Simulation summary

According to RPBE//r2SCAN+rVV10, the HfO₂ (001) facet (monoclinic, aminated, bridging NH₂ density 3.8 nm⁻², bridging OH density 3.8 nm⁻²) after an areal HCl uptake of 5.7 nm⁻² (1.05 nm² cell) (remark: a rebuilt layer, which a real surface needn't reach; the starting surface has a lower form) has a vacuum potential energy step change from the unmodified surface, relative to the deep-slab potential of 0.87 eV.